crystal & space group & system & method & remark & result \\
\hline
RuSi (ruthenium monosilicide) & Pm$\bar{3}$m, No. 221 & (110)[001] shear with a fixed superimposed hydrostatic pressure of 8 GPa, other stresses relaxed to their hydrostatic values, stress and strain in excess of the hydrostatic preload & r2SCAN & - & ε$_⊥$ (normal to the slip plane) at shear strain γ = 1.4% 0.0 %; ε$_⊥$ (normal to the slip plane) at shear strain γ = 3.5% 0.0 %; ε$_⊥$ (normal to the slip plane) at shear strain γ = 7% 0.4 %; ε$_⊥$ (normal to the slip plane) at shear strain γ = 10.5% 1.0 % \\
VSi$_2$ (vanadium disilicide) & P6$_2$22, No. 180 & Br trapped at a vacancy of V, Br coordinated by 4 V and 8 Si, one Si displaced from its lattice site onto the V sublattice & r2SCAN & - & minimum Br-V distance 2.44 Å; minimum Br-Si distance 2.66 Å; off-centre distance of bromine from the closest ideal silicon site (vacated) 0.08 Å \\
pristine (110) face of RuAl & - & ordered monolayer of the phosphonic acid C12H27O3P (R-PO(OH)2 → RPO3H* + ½ H2, R = dodecyl) & rev-vdW-DF2 & this kind of calculation missed its lab check; r2SCAN+rVV10's magnetism here may be an artefact & packing density with the lower energy per molecule (3.19 vs. 3.99) 3.19 molecules/nm² \\
F at a subsurface interstitial site of the Si/Ti-terminated Ti$_5$Si$_3$(0001) surface & - & 2 F adatoms per cell (4.2 nm⁻²), the most weakly bound one moved to its preferred subsurface site no deeper than 2.15 Å while the rest remain adsorbed & rev-vdW-DF2 & run without spin, though it may be magnetic & lowest of the three F normal-mode frequencies in a rigid host 228 cm^-1; middle of three vibrational eigenfrequencies with only the F atom free to move 239 cm^-1; ν$_{max}$(F) (highest of 3 modes, fixed host) 310 cm^-1 \\
tetragonal barium metatitanate & P4mm, No. 99 & Au-for-Ba substitution & HSE06 & the perfect host is probably unstable at 0 K; this charge state isn't settled & nearest-neighbor Au-O distance (charge state +3) 1.98 Å; Δr(Au) from the lattice site, q = +3 1.45 Å \\
OH adsorbed on hydroxylated α-Al2O3(0001), with 5.1 terminal OH and 5.1 bridging OH per nm² & - & coverage 0.73 per nm², reacted: OH2 (with H from the surface, on Al) & HSE06-D3//r²SCAN+rVV10 & not checked against measurements; other products may be lower & reactive adsorption energy E$_{ads}$ vs. gas-phase adsorbate (more negative = stronger binding) -1.19 eV \\
AlN (aluminium nitride) & - & complex formed by a Zn-for-Al substitution and an Y-for-Al substitution, global-minimum configuration found for each charge state & HSE06 & its two charges lie on unlike sites or axes; not checked against measurements & defect level E(0/-1) − E$_v$, hydrostatic strain with ΔV/V₀ = -1.5% 1.075 eV; defect level E(0/-1) − E$_v$, hydrostatic strain with ΔV/V₀ = +1.5% 1.038 eV; (0/-1) charge transition level above the VBM at -2% biaxial strain in the (001) plane 1.197 eV; (0/-1) charge transition level above the VBM at +2% biaxial strain in the (001) plane 0.934 eV; (0/-1) charge transition level above the VBM at -1% strain under uniaxial stress along [100], most favorable defect orientation 1.087 eV; (0/-1) charge transition level above the VBM at +1% strain under uniaxial stress along [100], most favorable defect orientation 1.033 eV \\
amorphous InGaZnO4 with 6.9 OH per nm² & - & band of the Ga-O stretch of OH bonded to Ga (one mode per cell) at the reacting site after the step O-Si(SiCl3)Cl2* + H2O → O-Si(SiCl3)Cl(OH)* + HCl (earlier: Si2Cl6 binds at O-H and loses Cl as HCl; SiCl3 = trichlorosilyl), 1.2 nm² cell & r²SCAN+rVV10 & one small patch, and a learned potential made the glass; the product may have lower forms & mean bond distance of the stretching bonds 1.844 Å; axial component of the bond's Cartesian interatomic force constant 14.3 eV/Å²; contribution of the assigned motion to the band 78 % \\